{"compound": "low-density a-InGaZnO4 (ρ = 4.75 g/cm³)", "system": "In atom (bonded to 6 O; 2.97 Å from the defect) at interstitial H (charge +1; as a hydroxyl; nearest metals Zn at 2.4 Å, Ga at 2.5 Å, Ga at 2.6 Å, In at 2.8 Å and In at 3.0 Å)", "method": "LAK on r2SCAN geometries", "remark": "such values missed their lab check, which had only other elements; a learned potential made the glass; includes a lasting rearrangement of the glass; the sign means little, as η is near 1", "quadrupole coupling C_Q of ¹¹⁵In [MHz]": 238}